DFT results

| crystal | symmetry | method | resistivity × MFP, worst axis [×10⁻¹⁶ Ω m²] |
|---|---|---|---|
| BiMg$_{3}$Rh | Pm | DFT (r2SCAN) | 56.0 |
| Mg$_{6}$PtRh$_{5}$ | Immm | DFT (r2SCAN) | 11.2 |
| Zr5RuRh4 | P4/mmm | DFT (r2SCAN) | 9.33 |
| As$_{2}$SSc$_{4}$Se | P2/m | DFT (r2SCAN) | 15.7 |